Computed values

When a-Ru<sub>65</sub>Nb<sub>35</sub> (liquid-quenched, without atomic vibrations) is calculated with r2SCAN + Kubo-Greenwood on PBEsol geometries (remark: this method missed its lab check on glasses; a learned potential made the glass), the residual electrical resistivity is 121 μΩ-cm.

We ran r2SCAN on r2SCAN+rVV10 geometries on a surface Cu atom (bonded to 9 Cu, and to Si of the adsorbate; level with the adsorbate-free surface's top heavy atom; one of 2 alike) beside the adsorbed product of the step SiH3* → SiH2* + H* (earlier: SiH4 dissociates at its bond to H) on uncovered (111) face of copper (adsorbed at an areal density of 1.14/nm²) (remark: the product may have lower forms) and found that its ground-state Bader charge of Cu is -0.15 e and its net Bader charge of the core-ionized copper atom, core-hole charge included is 0.38 e.

We ran DD-RSH-CAM on the point defect Ru<sub>Zn</sub> in orthorhombic MgO<sub>2</sub>Zn (#26) (ordered alloy) (remark: less sure for a partly filled d or f shell; the host's gap may be too wide) and found that its (3+/2+) level relative to the valence band maximum is 1.38 eV, its (3+/2+) level's depth below the conduction band minimum is 4.35 eV, its (2+/1+) level relative to the valence band maximum is 2.77 eV, its (2+/1+) level's depth below the conduction band minimum is 2.96 eV, its (1+/0) level relative to the valence band maximum is 3.54 eV and its donor ionization energy (1+/0) is 2.19 eV.

When Ga substituting for Al near the interface of Al<sub>2</sub>O<sub>3</sub> on GaN(0001) (amorphous Al<sub>2</sub>O<sub>3</sub> on GaN(0001) (Ga face), interface no. 1, 4.8 Å from the interface into the Al<sub>2</sub>O<sub>3</sub>, site with 4 O nearest neighbours) is calculated with HSE (remark: one site in one model), the net spin moment of the cell at charge -2 is 0.00 μ_B, the shortest interatomic distance from the Ga atom to a bonded neighbour, O, charge state -2 is 1.838 Å and the IAO atomic charge of Ga for the defect in charge state -2 is 0.65 e.

When the etch step (*O)3Si(OH) + HF(g) + NH3(g) → (*O)2SiF(OH) + *OH + NH3(g) (HF breaking the Si-O back bond, with NH3 as the proton's relay) on non-crystalline SiO<sub>2</sub> with free OH at an areal density of 1.4 nm⁻² (Si site with initial Si-O bond lengths of 1.62, 1.63, 1.65 and 1.66 Å, cleavage of the 1.66 Å bond, 1.45 nm² surface cell) is calculated with r2SCAN+rVV10 (remark: not checked against measurements; one patch of a glass that a learned potential made; one site of one small amorphous model; other bonds change too; the surface is metastable, as it has a lower form), the reaction energy from separated reactants to separated products is -2.09 eV and the desorption energy E<sub>des</sub> of the volatile product is 0.80 eV.

We ran DD-PBE0 on HSE06 geometries on S on N's site next to Zr on Al's site in wurtzite AlN (P63mc) (charge 0, spin 1, about C3v symmetry, nucleus: N with 4 Al at 1.92 to 1.96 Å and 1 Zr at 2.46 Å, 2.46 Å from the atom with the most spin) and found that its isotropic hyperfine parameter A<sub>iso</sub> of ¹⁴N is -1.29 MHz, its ¹⁴N anisotropic hyperfine constant b (A∥ = a + 2b) is -0.69 MHz, its C<sub>Q</sub>(¹⁴N) is 0.41 MHz and its ∫(ρ↑ − ρ↓) dV over the atom's Voronoi cell is 0.068 electrons.

When an In atom (bonded to 4 O; 1.74 Å from the defect) at an O vacancy with one H 3.7 Å away (charge -1; as H on metal; the missing O was bonded to 4 In; the metals nearest to the vacant site are Ga at 1.7 Å, In at 1.7 Å, In at 1.8 Å, In at 3.2 Å and Zn at 3.6 Å) in a-InGaZnO (In:Ga:Zn = 4:1:1) is calculated with r²SCAN (remark: not checked against measurements; a learned potential made the glass; it may ionize in a larger cell; metals trap two of the electrons, and in HSE06 such forms are almost never as stable as charge +1; without the cell's charged background, about 0.2 eV higher per unit of positive charge; with the core hole its sign may differ), the In 1s BE shift (initial state only) vs. mean In BE of the defect-free film is -0.04 eV and the In 1s BE shift (initial state only, same atom, defective minus pristine) is 0.22 eV.

When the aqueous oxidation of the Si-B bond of SiH2(OH)-BH3⁻ (a cluster model of boron-doped silicon) by H2O2 with F⁻ (3 further explicit waters, etchant at 1 mol/L, its parts already together, one-step oxidation) is calculated with LC-ωPBE-D3(BJ)/SMD//B3LYP-D4 (remark: this method missed its lab check; the change with temperature is unreliable; continuum solvation is poor at so high a charge), the decadic logarithm of the Eyring–Polanyi rate per bond in s⁻¹ at 80 °C with the pre-formed etchant complex at 1 mol dm⁻³ is -10.9.

We ran transition-state theory on r2SCAN+rVV10 on the reaction Ge-S + H2 → Ge-H + H-S of one molecule with one Ge-S bond in a-GeS<sub>2</sub> (one typical bond, r = 2.26 Å, θ(Ge–S–Ge) = 82°, nearest neighbors of attacked Ge: 4 S, of leaving S: 2 Ge) (remark: not checked against measurements; a learned potential made the glass; may be several orders of magnitude too high; no tunnelling or back reaction) and found that its decadic logarithm of the rate coefficient in s⁻¹ for a molecule in the site neighbouring the bond at 25 °C is -19.5 and its decadic logarithm of the rate in s⁻¹, normalised per bond, with the dissolved molecules in equilibrium with 1 bar of gas at 25 °C is -28.6.

We ran RPBE on r2SCAN geometries on the point defect Cr<sub>Ni</sub> in trigonal Al<sub>3</sub>Ni<sub>2</sub> (#164) (Δμ<sub>i</sub> ≤ 0 and vacancy E<sub>f</sub> ≥ 0 as the only bounds on the rich limits, no limits from other compounds) (remark: not checked against measurements) and found that its Cr impurity formation energy in the Ni-rich limit, referenced to bulk Cr is 2.32 eV and its Cr impurity formation energy in the Al-rich limit, referenced to bulk Cr is 0.83 eV.

We ran rev-vdW-DF2//r2SCAN+rVV10 on the etch step *RuF3 + *F → RuF4(g) (the Ru is an adatom, and takes F from the terrace) on RuAl(110) surface carrying 9.0 F atoms per nm² on its terrace (1.00 nm² supercell) (remark: not checked against measurements; a structure isn't fully relaxed; includes a rearrangement of the surface; its electronic state is in doubt; other bonds change too; r2SCAN+rVV10's magnetism here may be an artefact; the open-shell product is less sure; the saddle may be that of another motion) and found that its max_(i<j) (E<sub>j</sub> − E<sub>i</sub>) along the reaction path, including desorption is 5.56 eV.

When substitutional Cu on Mo sites at the (103)[010] symmetric tilt grain boundary of C11b-MoSi<sub>2</sub> (solute coverage of one atom per 0.99 nm²) is calculated with RPBE (remark: not checked against measurements), the energy change on moving the solute from a substitutional site in bulk MoSi<sub>2</sub> to the most stable segregation site is -0.60 eV.